Calculated properties

We ran PBE0-D3(BJ)/SMD//B3LYP-D4 on the aqueous cleavage of the Ga-O bond of Ga(OH)2(H2O)-OSn(OH)3 (a cluster model of an oxide of In, Ga, Zn or Sn, such as IGZO or ITO) by H3PO4 (3 further explicit waters, etchant at 1 mol/L, a path on which the metal first binds the new group) (remark: this method missed its lab check; includes the metal's uptake of water; the metal may hold too few waters; forms with a further bridge, which can be much lower, were left out) and found that its Gibbs energy of the reactant complex relative to the separated reactants (25 °C) is -70.1 kJ/mol, its Gibbs energy of the first transition state relative to the separated reactants (Ga-O forms and H transfer, 25 °C) is -59.3 kJ/mol, its Gibbs energy of the intermediate relative to the separated reactants (with the bond whole and a new group other than water on the metal, 25 °C) is -81.2 kJ/mol and its Gibbs energy of the product complex relative to the separated reactants (25 °C) is -66.6 kJ/mol.